Computed values

Formula  Space group  Case  Theory  Remark  Substitution energy [eV]
In3AlP2As2  Amm2  Ge substituting for As, 1 in 8  optB88-vdW  doubtful: it includes the strain energy of another functional's geometry  1.36
CaMg5As4  P-3m1  aluminum at the magnesium position (site 1 of 3), 1 in every 35 substituted  PET-OMat-S (machine-learned potential)  -  1.55
TiPdGe  P31m  chromium at the titanium position, 1 in every 9 substituted  DFT-HSE06  doubtful: the cells may be in different spin or electronic states, so their differences needn't come from the stated change  1.34
Mg8YZn4  I4/mmm  lithium at the magnesium position (14-fold site), 1 in every 32 substituted  PET-OMAD-S (machine-learned potential)  -  -0.04
NbRh  P4/mmm  manganese at the niobium position, 1 in every 16 substituted  DFT-r2SCAN  -  0.77
ScBi2AlO6  P21/c  cadmium at the bismuth position, 1 in every 8 substituted  DFT-r2SCAN  -  0.90
RbGeF2Cl  P21/m  Te substituting for Cl, 1 in 6  BEEF-vdW  doubtful: it includes the strain energy of another functional's geometry  3.04
La438  Fmmm  chlorine at the oxygen position (site 1 of 3), 1 in every 16 substituted  DFT-HSE06  doubtful: it includes the strain energy of another functional's geometry  -0.76
Cu2ZnSnS4  I-4  Lu substituting for Sn, 1 in 4  DFT-HSE06  doubtful: it includes the strain energy of another functional's geometry  -2.43
Sn6S2SeTe3  C2/m  bromine at the tellurium position (site 2 of 2), 1 in every 9 substituted  mBEEF  doubtful: it includes the strain energy of another functional's geometry  -0.18
Pd  Fm-3m  Si substituting for Pd, 1 in 27  OFR2  doubtful: it includes the strain energy of another functional's geometry  -1.86
Y3Zn4Al7  C2/m  gallium at the zinc position (9-fold site), 1 in every 12 substituted  BEEF-vdW  doubtful: it includes the strain energy of another functional's geometry  -0.10
CaPtPdIn  F-43m  cadmium at the calcium position, 1 in every 8 substituted  DFT-PBEsol  -  0.75
BaNbNiAs2  I-4m2  bismuth at the arsenic position, 1 in every 10 substituted  DFT-r2SCAN  -  1.72
Co5Ag3  P1  gold at the silver position (next to 6 Ag and 6 Co), 1 in every 12 substituted  DFT-r2SCAN  doubtful: it includes the strain energy of another functional's geometry  -0.35
hafnium digermanide  C2/c  silicon at the germanium position (8-fold site), 1 in every 20 substituted  r²SCAN+D3(BJ)-ATM  doubtful: it includes the strain energy of another functional's geometry  -0.08